compound	case	functional	Si-O distance at the transition state (a bond that the reaction forms) [Å]	Si-Ti distance at the transition state (a bond that the reaction forms) [Å]	Si-Si distance at the transition state (a bond that the reaction breaks) [Å]
TiO2(101) (anatase), bare	reaction Si2Cl6 → SiCl3* + SiCl3* (dissociative adsorption; SiCl3 = trichlorosilyl), simulation cell of area 1.16 nm²	r2SCAN+rVV10	1.64	3.08	3.00